crystal	space group	functional	formation energy [eV/atom]
ordered K0.5Na0.5ScCl4	P2/m	r²SCAN+rVV10	-2.38